Computed values

TiTaAl6 (P4/mmm)
functional: r²SCAN
shear modulus: 109 GPa
Young's modulus: 254 GPa